With PBEsol, we obtain for the (11-20) surface of Rb2LiAlF6 (P-3m1) (11.7 Å film) an ionization potential of 7.30 eV.

With OFR2, we obtain for Zr3RuRh2 (P4/mmm) a DOS within ~0.4 eV of E_F of 0.802 states/eV per atom.

With PBEsol, we obtain for a (100) film of V4N3 (about 8 Å thick, with Fe for the outermost V) a mean distance to the closest neighbouring atom of 1.945 Å, an out-of-plane distance between the outermost atoms of 6.300 Å and a minimum distance d_min from a substitution site to any atom in the rest of the slab of 1.918 Å.

Calculations on neutral V_Al (site 2 of 2) in LaFeAl2O6 (R3) (supercell of 40 atoms) with PBEsol (remark: not the ground state) yield a calculated energy separation between the highest filled and lowest empty states of 0.320 eV.

Calculations on Ni_Ti in titanium mononitride (TiN) (1/16 substitution) with AM05 yield a DOS within ~0.4 eV of E_F of 0.458 states/eV per atom, a spin polarisation near the Fermi level of -11.92 %, a total magnetization of the cell of 1.416 Bohr magnetons and a largest local magnetic moment (spin contribution) of 0.984 Bohr magnetons.

With r2SCAN, we obtain for neutral V_Sn in BaPd2SnSb (P4/nmm) (relative to the pure elements, supercell of 30 atoms) a formation energy of 1.85 eV.

With DD-RSH-CAM, we obtain for Se substituting for Cl (4-fold site) in MgH2OCl2 (Pnma) (6.25% Se) a total magnetization of the cell of 1 Bohr magnetons and a largest local magnetic moment (spin contribution) of 0.556 Bohr magnetons.

Calculations on a neutral In-on-Pd antisite (site 4 of 4) in Pd9In2Sb (P4/mmm) (24-atom cell) with r2SCAN yield an average nearest-neighbor outward relaxation at the defect site of 0.038 Å and a maximum displacement of a host atom from its unrelaxed position of 0.210 Å.